Simulation summary

orthorhombic NiPdGe2 [Pmc2_1], (110) slab, nonmagnetic calculation | r2SCAN | surface energy: 1.13 J/m2
tetragonal MgAs4 [P4_12_12], (102) slab | r²SCAN+rVV10 (remark: may be polar) | surface energy: 0.84 J/m2
monoclinic IrN2 [P2_1/c], (102) slab | r2SCAN | surface energy: 2.14 J/m2
Sr2F5 [C2/m], (110) surface | r2SCAN | surface energy: 0.57 J/m2
Zr6Ni16Si7 G-phase, (110) slab, nonmagnetic calculation | r2SCAN | surface energy: 2.28 J/m2
trigonal Ti2Nb3Mo4 [P-3m1], (10-13) slab | r2SCAN | surface energy: 2.50 J/m2
BaCu2Zn3 [P6/mmm], (11-21) surface | r²SCAN+rVV10 | surface energy: 0.89 J/m2
CuFeSe2 [P-42m], (210) surface | r2SCAN | surface energy: 0.62 J/m2